Calculated properties

The neutral V_Y defect (next to 2 Ga, 6 In and 6 Y) in Y₆In₅Ga (space group C2/m) (36-atom supercell, referenced to the pure elements) was studied in r²SCAN, where its E_f equals 1.5 eV. The (100) surface of AuCu5 (space group Cmmm) (11.0 Å film) was studied in r²SCAN, where its average nearest-neighbor distance equals 2.520 Å, its distance between the top and bottom atomic planes of the slab equals 9.366 Å and its shortest interatomic distance equals 2.459 Å. Within HSE, the (110) face of Ta₅WRu₄ (space group P4/mmm) (slab thickness = 6.8 Å) is found to have a density of states N(E) averaged over approximately EF ± 0.2 eV of 0.502 states/eV per atom. The neutral V_Nb defect in LaNb₂Al₄ (space group I4/mmm) (28-atom supercell, referenced to the pure elements) was studied in r2SCAN+SOC, where its E_f equals 2.4 eV. Within GGA-PBEsol, the (100) face of CsAuH₃ (space group I4/mmm) (slab thickness = 12.5 Å) is found to have an electron affinity (EA) of 2.3 eV. Pd substituting for Ir (next to 6 Ga and 7 Ir) in Ir2Ga (space group P2/m) (1 in 16) was studied in r2SCAN+rVV10, where its density of states N(E) averaged over approximately EF ± 0.4 eV equals 0.499 states/eV per atom. Y2ScAg (space group P4/mmm) was studied in HSE, where its theoretical VBM–CBM gap equals 0.0 eV. HfScAs (space group Pmm2) was studied in MS-B86bl (remark: doubtful), where its optical constant k at λ = 589 nm equals 2.571.